We ran ωB97M-V/SMD//B3LYP-D4 on the aqueous reaction in which the HO2⁻ anion oxidizes the silicon–germanium bond of the SiGe model cluster SiH3-GeH3 (microsolvated by 3 additional H2O, c(etchant) = 1 mol/L, oxidation in multiple steps) (remark: this method missed its lab check; the change with temperature is unreliable; ωB97M-V's barriers for Ge and SiGe are far above those from measured etch rates) and found that its ΔG‡ at 80 °C (maximum rise in G from the reactants or any prior minimum) is 57.2 kJ mol⁻¹ and its log10 of the Eyring rate constant per bond (s⁻¹) at 80 °C and 1 M etchant is 4.4. When a Zn atom (bonded to 4 O; 3.83 Å from the defect) at interstitial H (charge +1; as a hydroxyl; nearest metals Zn at 2.5 Å, Zn at 2.6 Å, In at 2.7 Å, In at 3.0 Å and Zn at 3.3 Å) in amorphous In-Ga-Zn-O (In:Ga:Zn = 5:1:6) is calculated with HSE06 on r2SCAN geometries (remark: such values missed their lab check; a learned potential made the glass), the C_Q (e²qQ/h) of ⁶⁷Zn is -24.7 MHz. When an ordered monolayer of the phosphonic acid C12H27O3P (R-PO(OH)2 → RPO3H* + H*, R = dodecyl, H* on a surface anion) on bare α-Al2O3(0001) is calculated with rev-vdW-DF2 (remark: this kind of calculation missed its lab check; at one density or more, protons moved, so the layer isn't quite the equation's product; at one density or more, includes a rearrangement of the surface), the grafting density σ with minimum energy per molecule (σ = 2.56, 3.41 or 5.11) is 2.56 molecules/nm². When a Pt(i) center in wurtzite gallium nitride (P6_3mc) (lowest-energy configuration for each charge state) is calculated with hybrid DFT (HSE06) (remark: not checked against measurements), the relaxation volume in charge state 0 is 22.8 Å3, the slope of the defect formation energy versus biaxial strain in the (001) plane (tensile positive) for charge state 0 is -475 meV/%, the rate of change of the formation energy with uniaxial-stress tensile strain along [100], q = 0, lowest value over orientations is -192 meV/% and the strain derivative of the defect formation energy for uniaxial stress along [100] (tensile strain positive), charge state 0, maximum over defect orientations is -101 meV/%. We ran DFT (r2SCAN) on the WSi2/TaN/WSi2 heterostructure with C11b (110) leads and a rocksalt (111) spacer that is N-terminated and 7 atomic planes thick (written from the bottom layer up, lattice-matched with 3:7:3 surface cells, strains up to 3.4%, close-packed rows misoriented by 19° at the lower interface and 19° at the upper) (remark: this method missed its lab check; an idealized interface; a layer is distorted or partly rebuilt; a lower structure may exist) and found that its work of adhesion (between the lower WSi2 and the TaN) is 2.56 J/m² and its W_adh of the upper WSi2 on TaN is 1.25 J/m^2. When CH3C(a) → CH2C(a) + H(a) on the W(110) facet is calculated with r2SCAN+rVV10//rev-vdW-DF2 (remark: the same calculation in rev-vdW-DF2 missed its lab check), the activation barrier relative to the adsorbed reactant is 0.59 eV. When the formation of P(O)(OH)2(OAl(OH)2(H2O)) and Si(OH)4 from H3PO4 and Si(OH)3(OAl(OH)2(H2O)) in water (in pure water, 1 M undissociated molecules, continuum solvation only) is calculated with DLPNO-CCSD(T)/CBS//B3LYP-D4 plus ωB97M-V/SMD solvation (remark: checked against only a few measurements), the Δ_rG(25 °C) is -21.9 kJ mol⁻¹. When an O atom (neighbours Zn at 1.97 Å (which has 4 O), Zn at 2.01 Å (3 O), Zn at 2.03 Å (4 O), In at 2.17 Å (6 O); 3.1 Å from the defect) at an O vacancy (charge 0; the missing O was bonded to 1 Ga and 2 Zn; nearest metals Ga at 1.5 Å, Zn at 1.6 Å, Zn at 2.0 Å, Zn at 3.5 Å and Zn at 3.6 Å) in amorphous In-Ga-Zn-O (In:Ga:Zn = 1:1:2) (1 eV line broadening, absolute energy scale set by the measured peak of ZnO) is calculated with r2SCAN with half a core hole (remark: not checked against measurements; a learned potential made the glass), the X-ray absorption cross-section σ at O K-edge peak 1 of 4 is 1.12 Mb, the O K-edge XAS intensity at the top of peak 2 of 4 (as a cross section) is 0.93 Mb, the O K-edge XAS peak height (absolute cross section, 3rd of 4 peaks) is 0.71 Mb and the O K-edge NEXAFS peak height (absolute cross section, 4th of 4 peaks) is 0.41 Mb. We ran r2SCAN+rVV10 on the etch step Cl2(g) → Cl (on a further Ge) + Cl (on a further Si), with the surface's Ge-Si parted (the first reaction of Cl2 near the Ge-Si dimer bond of (*Si)2(*SiH)GeH) on 2×1-reconstructed Si0.5Ge0.5(100) surface, one H per dimer atom (one Ge at the site coordinated before the step to H at 1.54 Å and Si at 2.40, 2.41 and 2.44 Å, 1.22 nm² simulation cell) (remark: one random arrangement of the alloy) and found that its Cl-Cl distance at the transition state, a bond that the reaction breaks is 2.26 Å and its lower bound on the imaginary frequency of the first-order saddle point is 128 cm⁻¹. We ran rev-vdW-DF2 on SiBr2* decomposition to SiBr* + Br* on the Si termination of C49-TiSi2(021) in the a < c < b cell setting (remark: the surface itself rearranges) and found that its d_TS(Si-Br), breaking bond is 2.73 Å, its modulus of the imaginary harmonic frequency of the transition structure on a rigid slab is 90 cm⁻¹, its total net Bader charge of the adsorbed species in the TS geometry is -0.50 e and its ΔZPE‡ (forward) is -0.02 eV. When the dissociation of adsorbed C2H6 into adsorbed C2H5 and H on the Co/Si-terminated CoSi(100) surface is calculated with rev-vdW-DF2 (remark: not checked against measurements), the reaction energy with each species adsorbed separately is 0.18 eV. When a Ti(i) center in c-silicon (charge +2, spin 1, about C3v symmetry, nucleus: Si with 4 Si at 2.35 to 2.36 Å, 4.51 Å from the atom with the most spin, mean of 6 alike) is calculated with r2SCAN on HSE06 geometries (remark: the isotropic part lacks core polarization), the ²⁹Si Fermi contact term is -4.81 MHz and the anisotropic ²⁹Si hyperfine constant b (A∥ = a + 2b) is -0.21 MHz.